[AM05] tetragonal BiNbO4 (bismuth niobate) (space group I4_1/a): hole effective mass (harmonic mean over directions) = 1.241 m0
[r2SCAN] orthorhombic IrAsS (space group Pca2_1) (remark: doubtful): hole effective mass (harmonic mean over directions) = 0.611 m0
[r2SCAN] Ca4SeTe3 (space group Cmmm): hole effective mass (harmonic mean over directions) = 0.395 m0, isotropic shear modulus μ (Hill approximation) = 28.27 GPa, VRH-averaged elastic modulus E = 69.40 GPa, Poisson's ratio (Voigt–Reuss–Hill average) = 0.228, polycrystalline longitudinal elastic wave velocity vl = 4.386 km/s
[HSE06] Cu2YGaSe4 (space group I-42m) (remark: doubtful): hole effective mass (harmonic mean over directions) = 0.648 m0
[TPSS] triclinic ZnBeGe2P2As2 (space group P1): hole effective mass (harmonic mean over directions) = 0.201 m0
[WC] LiTlCl2 (space group Cmcm): hole effective mass (harmonic mean over directions) = 1.018 m0
[mTASK] monoclinic Ga4InAgTe3SSe4 (space group Cm): hole effective mass (harmonic mean over directions) = 0.782 m0
[PBEsol+D3(BJ)] hexagonal CdCsP (space group P-6m2): hole effective mass (harmonic mean over directions) = 0.202 m0
[r2SCAN] tetragonal CdNaCsTe2 (space group I-4m2): hole effective mass (harmonic mean over directions) = 0.539 m0
[r2SCAN+rVV10] trigonal PbCs2F6 (space group P-3m1) (remark: doubtful): hole effective mass (harmonic mean over directions) = 6.969 m0
[SCAN+rVV10] orthorhombic ordered Cs0.5Na0.5MgAs0.5P0.5 (space group Imm2): hole effective mass (harmonic mean over directions) = 0.676 m0, alloy formation enthalpy from the P4mm parent compounds CsNaMg2P2 and CsNaMg2As2 = 1.172 meV per atom
[r2SCAN+D3(BJ)] tetragonal HgBeGe2P4 (space group I-4): hole effective mass (harmonic mean over directions) = 0.216 m0
[TASK] monoclinic AgYSr2Se4 (space group P2/m): hole effective mass (harmonic mean over directions) = 0.599 m0
[r2SCAN-L] monoclinic ordered In0.2Al0.8P0.4Sb0.6 (space group Cm): hole effective mass (harmonic mean over directions) = 0.376 m0
[HLE17] tetragonal ordered ZnS0.4Se0.2Te0.4 (space group I-4m2) (remark: doubtful): hole effective mass (harmonic mean over directions) = 0.431 m0
[PBEsol] rhombohedral InYSe2 (space group R-3m): hole effective mass (harmonic mean over directions) = 0.186 m0, isotropic shear modulus μ (Hill approximation) = 25.47 GPa, VRH-averaged elastic modulus E = 63.73 GPa, elastic stiffness coefficient c11 = 74.56 GPa, elastic stiffness coefficient c12 = 19.99 GPa
[TASK] cubic Mg6GeO8 (space group Fm-3m) (remark: doubtful): hole effective mass (harmonic mean over directions) = 1.407 m0
[SG4] Sn4GeSi3 (space group Cm) (remark: doubtful: the gap is so narrow that the bands may be inverted): hole effective mass (harmonic mean over directions) = 0.055 m0
[PBEsol] orthorhombic AlNbO4 (aluminum niobate) (space group Cmmm): hole effective mass (harmonic mean over directions) = 1.647 m0, isotropic shear modulus μ (Hill approximation) = 118.5 GPa, VRH-averaged elastic modulus E = 301.6 GPa, Poisson's ratio (Voigt–Reuss–Hill average) = 0.273, polycrystalline longitudinal elastic wave velocity vl = 8.771 km/s
[HLE17] RbCdInCl6 (space group P312) (remark: doubtful): hole effective mass (harmonic mean over directions) = 4.788 m0
[r2SCAN] triclinic PbSnCl4 (space group P-1): hole effective mass (harmonic mean over directions) = 2.298 m0, highest Γ-point phonon frequency of the simulation cell = 221.7 cm⁻¹, alloy formation enthalpy from the P21/m parent compounds PbCl2 and SnCl2 = 3.796 meV per atom
[optB88-vdW] PbSi7C8 (space group P-4m2) (remark: doubtful): hole effective mass (harmonic mean over directions) = 0.818 m0
[MS-PBEl] cubic RhTaGe (space group F-43m) (remark: doubtful): hole effective mass (harmonic mean over directions) = 0.889 m0
[optB88-vdW] monoclinic K2H2SSe (space group Pm): hole effective mass (harmonic mean over directions) = 0.909 m0
[PBEsol] rhombohedral ScSbCr2O6 (space group R3) (remark: not the ground state): hole effective mass (harmonic mean over directions) = 3.308 m0
[r2SCAN] monoclinic RhRb4O4 (space group C2/m) (remark: doubtful): hole effective mass (harmonic mean over directions) = 5.804 m0
[r2SCAN] tetragonal ordered Mg0.25Hg0.5Zn0.25Se (space group P-42m): hole effective mass (harmonic mean over directions) = 0.190 m0
[GAM] monoclinic KO2Cl (space group C2/c) (remark: doubtful): hole effective mass (harmonic mean over directions) = 4.404 m0
[mTASK] monoclinic Al2AgS3I (space group Cm) (remark: doubtful): hole effective mass (harmonic mean over directions) = 1.232 m0
[r2SCAN] orthorhombic Al4GeHfO10 (space group Amm2): hole effective mass (harmonic mean over directions) = 1.312 m0
[PBEsol] tetragonal ordered ZnS0.75Te0.25 (space group I-42m): hole effective mass (harmonic mean over directions) = 0.305 m0, isotropic shear modulus μ (Hill approximation) = 31.19 GPa, VRH-averaged elastic modulus E = 81.39 GPa, elastic stiffness coefficient c11 = 95.68 GPa, elastic stiffness coefficient c12 = 56.24 GPa, elastic stiffness coefficient c13 = 56.70 GPa
[MS2] hexagonal SrHOBr (space group P6_3mc): hole effective mass (harmonic mean over directions) = 1.404 m0